Calculations on bromine-site tellurium in HPbSeBr (C2/m) (1 in 6) with r2SCAN yield a net magnetic moment of the simulation cell (spin only) of 1 Bohr magnetons and a highest spin magnetic moment among all atomic sites of 0.370 Bohr magnetons.
With r2SCAN, we obtain for V₄AlSe₈ (F4̄3m) a N(E) within ~0.4 eV of EF of 0.393 states/eV per atom, an electron spin polarization in an energy window around EF of 17.83 % and a highest spin magnetic moment among all atomic sites of 1.358 Bohr magnetons.
Calculations on the (101̄0) surface of Sr₂CaAg₃ (P3̄m1) (13.9 Å film) with r2SCAN yield a surface energy γ of 0.64 J/m^2.
Calculations on neutral carbon in an interstitial position in Ca₂AgAl₇ (P4mm) (40-atom cell) with HSE06 yield a N(E) within ~0.4 eV of EF of 0.262 states/eV per atom.
Calculations on Ga substituting for Zn in MgCdZnSe3 (Imm2) (1 in 5) with MACE-MPA-0 (machine-learned potential) yield an energy of substitution of 0.73 eV.
With HSE12s, we obtain for Pt₂Al₃ (P3̄m1) a N(E) within ~0.4 eV of EF of 0.163 states/eV per atom.
Calculations on Pt₄BiSb₃Se₄ (Cm) with r2SCAN yield a V/N of 22.9 Å³/atom.
With MS-B86bl, we obtain for V₅RuFe₄ (P4/mmm) (remark: doubtful) a N(E) within ~0.2 eV of EF of 1.019 states/eV per atom, an electron spin polarization in an energy window around EF of 40.61 % and a highest spin magnetic moment among all atomic sites of 1.457 Bohr magnetons.
With PBEsol, we obtain for PdNi₂Ge₂ (Pm) (remark: without LO-TO splitting) a highest phonon wavenumber at q = 0 (without LO–TO splitting) of 275 cm⁻¹.
Calculations on Al₈N₄P₂SbAs (Pm) with TM (remark: doubtful: it includes the strain energy of another functional's geometry) yield an E_f of -0.49 eV/atom.
Calculations on an atomically thin sheet of Hf₃S₄Te₂ (C2/m) (2 layers) with r2SCAN+SOC yield a N(E) within ~0.2 eV of EF of 0.108 states/eV per atom.
Calculations on ScTi₃ (Cmcm) with MACE-MPA-0 (machine-learned potential) yield a Voigt–Reuss–Hill shear modulus of 47.50 GPa, a polycrystalline Young's modulus (Hill) of 123.5 GPa, a Poisson's ratio (Voigt–Reuss–Hill average) of 0.300, a vL (polycrystal) of 6.248 km s⁻¹, a transverse acoustic velocity vT in polycrystalline form of 3.342 km s⁻¹ and a ΘD (elastic) of 420.9 K.